LiMg2Mn3O8 in R3m by PBE+U => formation energy -2.33 eV/atom
SrGeS3 in R3m by PBE (remark: doubtful: the gap is so narrow that the bands may be inverted) => hole mass (harmonic mean over directions) 0.866 m_e
Li2ZrMoO6 in R-3, no. 148 by SevenNet-l3i5 (machine-learned potential) => volume 11.3 Å³/atom
Y2ZrSiO7 in Cm, no. 8 by BLYP+U => mean electron effective mass 0.52 m_e
ZrSi3O8 in P3, no. 143 by SevenNet-l3i5 (machine-learned potential) => formation energy -2.86 eV/atom
Cs2PdAs2 in Cmcm, no. 63 by PBE => lowest optical phonon at the zone centre (negative if imaginary) 31.08 cm⁻¹
MgVO3 in Cmcm, no. 63 by PBEsol => formation energy -2.61 eV/atom
TiWO5 in Pm, at 2.5 GPa by PBEsol => lattice constant a 6.097 Å, lattice constant b 3.696 Å, lattice constant c 7.264 Å, density 6.330 g/cm³, mean distance to the nearest neighbour 1.858 Å, shortest distance from W to its first shell of neighbours 1.777 Å
BiAgSeTe in R3m by PBE+D3(BJ) => density 8.296 g/cm³, mean distance to the nearest neighbour 2.907 Å, lattice constant a 4.261 Å, lattice constant c 19.99 Å, mean distance from the Bi site to its 6 nearest neighbours 3.047 Å
CsCl-type LiAg in Pm-3m, no. 221 by TPSS => density of states within about 0.2 eV of the Fermi level 0.297 states/eV per atom, mean Fermi velocity 10.13 10⁵ m/s
Zr2VCo3Si3 in Amm2, no. 38 by PET-OMat-S (machine-learned potential) => formation energy -0.71 eV/atom
Sn2Si3 in Cm, no. 8, ε_biax = -2% in the (001) plane by PBE => energy relative to the unstrained cell 7.966 meV/atom, mean in-plane stress, positive in tension -2.275 GPa